{"formula": "N-covered NiAl(110) at a coverage of 8.7 N atoms/nm², starting from the clean surface", "case": "surface unit cell of 0.92 nm²", "xc": "r²SCAN+rVV10", "remark": "a rebuilt layer, which a real surface needn't reach; from a provisional projection", "mean N-Al ICOHP for added N bonded to 3 Al [eV]": -6.42, "⟨ICOBI⟩(N–Al), added N, CN_Al = 3": 0.78}
{"formula": "the gas-phase ligand exchange NiCl2 + Si(CH3)3(N(CH3)2) → Ni(N(CH3)2)Cl + SiCl(CH3)3", "xc": "transition-state theory with Eckart tunneling on r²SCAN-D4//ωB97X-D3(BJ)", "remark": "not checked against measurements; the pair may be trapped as a complex", "log10(k∞/cm³ molecule⁻¹ s⁻¹) at 100 °C": -17.9, "log10(k∞/cm³ molecule⁻¹ s⁻¹) at 200 °C": -17.3, "log10(k∞/cm³ molecule⁻¹ s⁻¹) at 300 °C": -16.9, "log10(k∞/cm³ molecule⁻¹ s⁻¹) at 400 °C": -16.6}
{"formula": "amorphous Ga-Zn mixed oxide with a molar Ga-to-Zn ratio of 1:2", "case": "Zn atom (bonded to 4 O; to 3 O without the defect; 2.68 Å from the defect) at interstitial H (charge -1; as a hydroxyl; nearest metals Ga at 2.4 Å, Zn at 2.5 Å, Zn at 2.5 Å, Zn at 2.7 Å and Zn at 2.7 Å)", "xc": "HSE06 on r²SCAN geometries", "remark": "such values missed their lab check; a learned potential made the glass; metals trap two of the electrons, and in HSE06 such forms are almost never as stable as charge +1; includes a lasting rearrangement of the glass", "⁶⁷Zn quadrupolar coupling constant C_Q [MHz]": 25.3}
{"formula": "hexagonal MoP", "sg": "P-6m2", "case": "WC-type crystal, [-12-10] shear loading on (10-10), cell otherwise free to relax", "xc": "r2SCAN", "energy increase ΔE relative to the unsheared crystal at 1.4% shear strain [meV/atom]": 1.1, "energy increase ΔE relative to the unsheared crystal at 3.5% shear strain [meV/atom]": 6.7, "energy increase ΔE relative to the unsheared crystal at 7% shear strain [meV/atom]": 26.3, "energy increase ΔE relative to the unsheared crystal at 10.5% shear strain [meV/atom]": 57.6, "energy increase ΔE relative to the unsheared crystal at 14% shear strain [meV/atom]": 98.8, "energy increase ΔE relative to the unsheared crystal at 17.5% shear strain [meV/atom]": 147.6}
{"formula": "interstitial H near the interface of SiO2 on the polar faces of Al0.25Ga0.75N", "case": "3.6 Å into the amorphous SiO2 from interface 1, the metal face, (0001), of Al0.25Ga0.75N against SiO2, bonded to 1 O at charge +1, bonded to 1 Si at charge -1", "xc": "HSE06", "remark": "one site in one model; one charge is only metastable; the defect moves or rebonds away from this site; not converged with the cell's size; its depth differs with its charge; this method missed its lab check; includes rebonding", "configuration-coordinate difference ΔQ between the +1 and 0 charge states [amu^½ Å]": 23.2}
{"formula": "clean Ir(111)", "case": "C atom (in a molecule with no bond to the surface; bonded to 3 H and Si; one of 6 alike) of intact adsorbed SiMe3(NHSiMe3), θ = 0.98 nm⁻²", "xc": "r²SCAN ΔSCF on r²SCAN+rVV10 geometries", "remark": "not checked against measurements; at best metastable, as a reacted form is lower; the hole is probably overscreened in this small cell", "core-level C 1s binding-energy shift (relative to C bonded to 3 H and Si in gaseous SiMe3(NHSiMe3), after adding the adsorbate-free surface's work function) [eV]": -0.25, "final-state (screening) part of the C 1s shift (relative to C bonded to 3 H and Si in gaseous SiMe3(NHSiMe3), after adding the adsorbate-free surface's work function) [eV]": -1.02}
{"formula": "Si dangling bond (backed by two O and one Si) with added S near the interface of SiO2 on Si(001) (model 2)", "case": "a-SiO2 side of interface 1, d = 0.9 Å", "xc": "TASK", "remark": "one site in one model; shallow levels aren't counted; a lower structure may be missing; the passivant also bonds to other atoms; includes a wider rearrangement of the stack; its rebonding leaves an atom further out short of a bond", "energetically favored charge state with EF at the VBM of silicon [e]": 0.00, "stable defect charge at the n-type limit of the Si gap (EF = E_CBM) [e]": -1}
{"formula": "a single Pd adatom on Zr(0001)", "xc": "PBEsol", "shortest distance to an Zr atom at the most stable adsorption site [angstrom]": 2.62, "height above the topmost atom of the clean surface at the most stable adsorption site [angstrom]": 1.81, "adatom local spin magnetic moment, magnitude, by Hirshfeld analysis at the energetically most favourable site [μB]": 0.00}
{"formula": "bare WC(0001), ending in W", "case": "ordered monolayer of the amine C4H11N (R-NH2 → RNH2*, R = butyl), coverage 4.55 molecules nm⁻², 1 per surface cell", "xc": "r²SCAN+rVV10 on rev-vdW-DF2 geometries", "remark": "this kind of calculation missed its lab check; such changes were mostly too negative", "WF shift vs. uncoated substrate [eV]": -2.93}
{"formula": "zinc and hafnium co-doped zinc blende Al0.75Sc0.25N, 8.33 at.% Zn and 8.33 at.% Hf on the cation sublattice", "case": "cell and ions relaxed to zero stress, single Al28Sc12Hf4Zn4N48 SQS cell", "xc": "PBEsol", "remark": "not checked against measurements", "ΔE vs. wurtzite (B4) [meV per formula unit]": 95.0}
{"formula": "monoclinic HfO2", "sg": "P21/c", "case": "La on Hf's site next to Nb on Hf's site, charge +2, spin 1, about C1 symmetry, nucleus: Hf with 7 O at 2.02 to 2.51 Å, 6.39 Å from the atom with the most spin", "xc": "HSE06", "remark": "the isotropic part lacks core polarization", "hafnium-177 hyperfine interaction tensor eigenvalue closest to zero [MHz]": -10.2, "¹⁷⁷Hf principal hyperfine coupling constant (middle by magnitude) [MHz]": -10.6, "hafnium-177 hyperfine interaction tensor eigenvalue farthest from zero [MHz]": -11.8}
{"formula": "monoclinic ZrO2", "sg": "P21/c", "case": "Cl on O's site next to Mg on Zr's site, charge 0, spin 1/2, on the O site with 3 Zr at a mean 2.09 Å, about C1 symmetry, nucleus: Zr with 7 O at 2.09 to 2.21 Å and 1 Cl at 3.26 Å, 2.14 Å from the atom with the most spin", "xc": "HSE06", "remark": "this charge is never the stable one; the isotropic part lacks core polarization", "⁹¹Zr anisotropic hyperfine coupling constant b (A∥ = a + 2b) [MHz]": -0.55}
{"formula": "an O vacancy near the interface of amorphous Al2O3 on amorphous SiO2", "case": "6.1 Å into the amorphous SiO2 from interface 1, total charge 0, reaction: among the atoms of Si-Si + a free H atom, a step that forms Si-H", "xc": "HSE06 + transition-state theory with a kT/h prefactor", "remark": "one path at one site in one model; a more direct path may be much lower; not checked against measurements", "log10 of the reverse-reaction rate per second with zero-point vibrational energy correction, 125 °C": -28.1, "log10 of the reverse-reaction rate per second with zero-point vibrational energy correction, 400 °C": -11.1}
{"formula": "reaction 2 Ni(iPr-dad)2(g) + 3 Al(C2H5)3(g) → Ni2Al3(s) + 8 CH3CCH(g) + 9 C2H4(g) + 8 HCN(g) + 33/2 H2(g)", "case": "iPr-dad: 1,4-diisopropyl-1,4-diazabutadiene", "xc": "ωB97M(2) with measured sublimation enthalpies and rev-vdW-DF2's formation energy of the solid", "remark": "the same calculation in ωB97M-V missed its lab check", "ΔH_298K for the reaction [eV]": 31.58}
{"formula": "zinc-blende GaAs", "case": "N substitutional on As paired with a Sn substitutional on Ga, most stable geometry for each charge state", "xc": "DD-r²SCAN", "acceptor ionization energy (0/−) [eV]": 1.11, "pressure dependence of the (0/-1) level above EV, d(ET − EV)/dP [meV/GPa]": 24, "shift per unit pressure of the (0/-1) trap depth measured from the conduction band edge, EC − ET [meV/GPa]": 90}
{"formula": "[Sc(C6H4O2)(OH)(H2O)3](aq)", "case": "distorted octahedral, singlet, ligand bound by 2 phenolic O; ligand, in any protonation state: catecholate", "xc": "B3LYP-D4/C-PCM with no outer waters", "harmonic frequency of the highest-energy normal mode [1/cm]": 3840}